Calculations on aqueous [Sn(H2O)6]⁴⁺ (octahedral, singlet) with ωB97M-V/SMD//B3LYP-D4 with 12 explicit outer waters yield a mean total intrinsic atomic orbital charge on the outer waters of 1.39 e.
Calculations on zinc blende AlN with Ca on 25% of the cation sites and V on 12.5% of the cation sites (stress-free, one quasi-random Al30Ca12V6N48 cell) with PBEsol (remark: not checked against measurements) yield an energy relative to the rock salt phase of -105.4 meV per formula unit.
Calculations on Ru2Sc (space group P6_3/mmc, no. 194) with r2SCAN + Boltzmann transport (remark: this method missed its lab check; the mean free path is too short for Boltzmann transport to be reliable) yield a phonon-limited resistivity at 673 K (along a) of 170 μΩ cm, a phonon-limited resistivity at 673 K (along c) of 106 μΩ cm and a phonon-limited resistivity at 673 K (averaged over directions) of 142 μΩ cm.
Calculations on a C atom (bonded to H, 2 C and Ti; one of 10 alike) of gaseous dichlorobis(cyclopentadienyl)titanium (TiCp2Cl2) (isolated molecule) with r2SCAN+rVV10 yield a bond length C-H of 1.08 Å, a shortest bond length C-C of 1.40 Å, a longest bond length C-C of 1.42 Å and a bond length C-Ti of 2.40 Å.
With LAK, we obtain for an extra H atom at an interstitial site in a stack of monoclinic HfO2(001) between TaN(001) electrodes (1.8 Å from the electrode's outer plane at interface 1, 7.5×10¹³ per cm²) (remark: one site in one model; includes a wider rearrangement of the stack; not checked against measurements) a formation energy at the electrode's Fermi level (against H2 molecules) of -1.00 eV.
Calculations on Re on Zr's site in monoclinic ZrO2 (space group P21/c) (net spin 0 μB at charge -3 and 1 μB at charge -4, in a metastable form at charge -3) with r²SCAN (remark: one charge is never the lowest (negative U); a lower electronic state was found; the host also self-traps holes; from an extrapolated curve; such barriers missed their lab check, and real ones can be far lower) yield a classical capture barrier from the configuration-coordinate curves (hole capture at charge -4) of 2.32 eV.
Calculations on Sn(NEtMe)4 adsorbed on hydroxylated α-Al2O3(0001), with 15.3 bridging OH per nm² (coverage 0.73 per nm², intact) with r2SCAN+rVV10 yield a net Bader charge on the adsorbate of 0.01 e and a vacuum level shift on adsorption of 0.05 eV.
With rev-vdW-DF2, we obtain for SiH2F2_ads → SiH2F_ads + F_ads on silicon-terminated Mo3Si(110) (remark: not checked against measurements) a reaction energy (each species adsorbed separately) of 0.49 eV.
Calculations on the reaction O-H* + BCl3 → O-BCl2* + HCl on OH-terminated amorphous SiO2 (4.1 OH nm⁻²) (1.45 nm² cell, gas at 10 Pa) with transition-state theory on optB88-vdW//r2SCAN+rVV10 (remark: r2SCAN+rVV10 missed its lab check on sticking probabilities; one patch of a glass that a learned potential made; the slab has a lower form) yield a Arrhenius activation energy of the reaction from the adsorbed state (250 °C) of 0.25 eV, a log10 of the rate constant of the reaction from the adsorbed state in s⁻¹ (250 °C) of 10.6, a log10 of the reverse rate constant in s⁻¹ (250 °C) of 8.0 and a log10 of the reaction probability per collision (250 °C) of -0.2.
With r2SCAN+rVV10//rev-vdW-DF2, we obtain for SiBr3CH3* → SiBr2CH3* + Br* on Si-terminated TiSi(210) (b < c < a) (remark: not checked against measurements) a reaction energy (each species adsorbed separately) of -1.56 eV.
With r2SCAN+rVV10, we obtain for a slab model of the orthorhombic Pca21 HfO2 (111) surface (free-standing, 5 cation layers) (polar axis c, with 4 H2O taken up on each face and 1 × (H⁺ taken off on the positive face and H⁺ added on the negative face) per 45 Å² cell) (remark: not checked against measurements; some molecules are loosely bound and turn easily; sensitive to the arrangement of H; the k-mesh can miss a band edge) an ionisation energy (polarization's positive face) of 6.16 eV and an ionisation energy (polarization's negative face) of 5.16 eV.
With HSE06, we obtain for L12 Pt3Ag (space group Pm-3m) (r2SCAN structure) a product ρλ of resistivity and mean free path (constant mean free path) of 7.24 ×10⁻¹⁶ Ω m².
Calculations on the gas-phase dissociation SiPh(OMe)2 → SiPh(OMe) + OCH3 with B2GP-PLYP-D3(BJ)//ωB97X-D3(BJ) (remark: not checked against measurements) yield a bond dissociation energy at 0 K of 3.26 eV.
Calculations on the gas-phase dissociative electron attachment e⁻ + W(O)Me → WO + CH3⁻ with CCSD(T)//ωB97X-D3(BJ) (remark: not checked against measurements; a ground state's spin is unsure) yield a thermochemical threshold energy at 0 K of 2.48 eV.
Calculations on an O atom (bonded to 2 Ga and 2 Zn; 2.80 Å from the defect) at an O vacancy holding one H (charge +1; as H on metal; the missing O was bonded to 2 Ga and 1 Zn; nearest metals Ga at 1.8 Å, Zn at 2.3 Å, Ga at 2.3 Å, Zn at 3.1 Å and Ga at 3.1 Å) in amorphous In-Ga-Zn oxide (In:Ga:Zn = 1:3:6) with LAK on r2SCAN geometries (remark: such values missed their lab check; a learned potential made the glass) yield a quadrupole coupling C_Q of ¹⁷O of -1.92 MHz.
Calculations on amorphous Ru65B35 (melt-quenched) with PBEsol (remark: a learned potential made the glass) yield a shortest distance from B to the nearest B of 1.71 Å, a shortest distance from B to the nearest Ru of 2.01 Å and a shortest distance from Ru to the nearest Ru of 2.39 Å.
Calculations on H2O(ads) → OH(ads) + H(ads) on the Pt(111) surface with rev-vdW-DF2 (remark: not checked against measurements) yield a reaction energy (each species adsorbed separately) of 0.59 eV.
Calculations on N(CH3)2_ad → CH3NCH2_ad + H_ad on IrSi (011) (Si-terminated, axes b < a < c) with harmonic transition-state theory on RPBE//rev-vdW-DF2 yield a log10 of the forward rate constant in s⁻¹ (200 °C) of 4.6, a log10 of the forward rate constant in s⁻¹ (300 °C) of 5.9, a log10 of the forward rate constant in s⁻¹ (400 °C) of 6.8 and a log10 of the backward rate constant in s⁻¹ (300 °C, per site at unit coverages) of 10.4.
Calculations on the dissociation of aqueous C3H5N2⁺ into H⁺ and C3H4N2 (ligand, in any protonation state: pyrazole) with ωB97M-V/C-PCM//B3LYP-D4 with no outer waters and a literature proton hydration energy (remark: the same calculation in ωB97M-V/SMD missed its lab check) yield a pKa at 25 °C of -2.1.
Calculations on CH2C(O)CHC(CH)O on Ru(0001) with 3.9 preadsorbed CO per nm² (1.02 nm² cell) with rev-vdW-DF2 (remark: this method missed its lab check on clean surfaces) yield a formation energy (against CH4(g), H2O(g) and H2(g)) of 4.83 eV and a change in adsorption energy from the clean surface (positive if weaker) of 0.14 eV.
Calculations on an O atom (neighbours Zn at 1.87 Å (which has 5 O), Zn at 1.89 Å (4 O), Zn at 1.93 Å (4 O); 2.31 Å from the defect) at interstitial H (charge 0; as H on metal; nearest metals Zn at 1.8 Å, Zn at 1.9 Å, Zn at 2.8 Å, Zn at 3.1 Å and Ga at 3.3 Å) in amorphous Ga-Zn-O with Ga:Zn = 2:1 with HSE06 on r2SCAN geometries (remark: a learned potential made the glass; this form is never the stable one in HSE06) yield an isotropic ¹⁷O hyperfine coupling of -56.0 MHz, a principal ¹⁷O hyperfine value (smallest in size) of -19.0 MHz, a principal ¹⁷O hyperfine value (middle in size) of -21.0 MHz and a principal ¹⁷O hyperfine value (largest in size) of -127 MHz.
Calculations on attack by H3PO4(aq) on the SiON model cluster Si(NH2)3-OSiH3 with rupture of the Si–O bond (3 further explicit waters, etchant at 1 mol/L, associative path) with ωB97M-V/SMD//B3LYP-D4 (remark: this method missed its lab check; in ωB97M-V/SMD it lies below a neighboring minimum, so is no barrier from that side) yield a Gibbs energy of the second transition state relative to the separated reactants (2 H transfers, 25 °C) of 13.0 kJ/mol.
With r²SCAN, we obtain for Mo (space group Im-3m) (in tension along [221], other stresses relaxed) (remark: not checked against measurements; in r2SCAN an instability sets in before the peak) an engineering tensile strain at the peak stress of 25 %.
Calculations on a C atom (in C2H5S; bonded to 2 H, C and S) of reacted EtSH (split into C2H5S (on Ta) and H (on Ta)) on bare Ta(110) slab (coverage 0.81 per nm²) with PBEsol ΔSCF on r2SCAN+rVV10 geometries (remark: not checked against measurements; other products may be lower) yield a core-level C 1s binding-energy shift (relative to C bonded to 2 H, C and S in gaseous EtSH, after adding the adsorbate-free surface's work function) of -1.65 eV.